First-principles data

1. MgZnO2 (Pmc21) with Al on 3.12% of the Zn sites (6.6×10²⁰ cm⁻³), ordered alloy, periodic array of neutral dopants, at the undoped r2SCAN lattice, no spin-orbit coupling: r2SCAN meta-GGA (remark: not checked against measurements) zone-folding-corrected Fermi velocity ratio vF(doped)/vF(undoped band) 1, retained spectral weight (unfolded band, Fermi surface) 99 %, aluminum admixture in the band at the Fermi energy 0.5 %, projected weight of the undoped band on the atom to be replaced, at the Fermi surface 1.0 %
2. gas-phase protolysis Ti(CH3)2Cp2 + HI → Ti(CH3)Cp2I + CH4: ωB97X-D3(BJ) entropy change at 298 K and 1 bar from the separated reactants to the singlet activated complex of step 1 of 2 -165.8 J/(mol K), zero-point energy contribution to the transition-state enthalpy relative to the separated reactants (singlet pathway, step 1 of 2) 5.5 kJ/mol
3. HfSiO4 in I41/amd, La on Hf's site next to interstitial H, charge -1, spin 1/2, about C1 symmetry, nucleus: O with 1 Si at 1.61 Å, 1 Hf at 2.11 Å and 1 La at 2.34 Å, 2.0 Å from the atom with the most spin: DD-PBE0 on HSE06 geometries (remark: this charge is never the stable one) isotropic ¹⁷O HFCC -54.4 MHz, electron–nuclear dipolar coupling constant T for ¹⁷O (A∥ = A_iso + 2T) -12.0 MHz, electric quadrupole interaction constant eQV_zz/h of O-17 -3.16 MHz, Voronoi spin population of the atom 0.068 electrons
4. the gas-phase dissociation InCl2(hfac)⁺ → InCl2⁺ + hfac, hfac: hexafluoroacetylacetonato: ωB97M-V//ωB97X-D3(BJ) (remark: not checked against measurements) E_diss at 0 K 2.06 eV
5. polar orthorhombic (Pca21) Hf0.5Zr0.5O2, (101) film at +3% biaxial strain, one quasi-random Hf16Zr16O64 cell, uniform polarization reversal with oxygen crossing the cation planes, through Pbcm: r²SCAN+rVV10 mean anion travel with respect to the cation sublattice 0.780 Å, effective charge per anion over the polarization reversal path -2.06 e
6. Al-site-doped AlSb (F-43m) with 2.7×10²⁰ Ge atoms per cm³ (1.56% of that sublattice), periodic doping, neutral charge state, lattice vectors held at pristine r2SCAN+rVV10 values, SOC off: LAK on r²SCAN geometries (remark: not checked against measurements) computed center of gravity of the minority-spin in-gap impurity band relative to the valence-band maximum 1.49 eV, computed lowest energy of the in-gap impurity band in the minority-spin channel with respect to the valence band edge 1.20 eV, computed top of the minority-spin in-gap impurity band relative to the VBM 1.57 eV, in-gap impurity band (IB) occupancy for minority spin 4 %, dopant (Ge) contribution to the spin-minority defect band in the gap 19 %, projection of the spin-down (minority) in-gap impurity band onto the atoms adjacent to Ge 46 %
7. hexagonal La2O3 in P-3m1, Y on La's site next to interstitial H, charge -1, Cs symmetry, local vibrational mode: the highest of 4: r2SCAN meta-GGA harmonic frequency shift on replacing the defect's hydrogen with deuterium -273.6 cm^-1, ν(H)/ν(D) (harmonic, H → D at the defect) 1.373
8. NiSi2(111)/α-quartz SiO2(0001) coincidence interface with Si and O terminations respectively, Cl on a Si site, solute coverage 1 atom per 0.88 nm², 7:4 coincidence cell, 19.1° rotation, SiO2 strained 2.4% and 2.4%: DFT (PBEsol) (remark: not checked against measurements; an idealized interface, with no sites tried inside the SiO2; the partner has distorted; the solute relaxes over 1 Å off that site) energy change on moving the solute from a substitutional site in bulk NiSi2 to the most stable segregation site -2.75 eV